With DFT-PBE, we obtain for CaAu (space group P21/m) a cell volume per atom of 25.7 Å^3/atom. Calculations on Ca$_3$Zr$_2$Ta$_2$N$_8$ (space group C2/m) with DFT-r2SCAN yield a cell volume per atom of 13.6 Å^3/atom.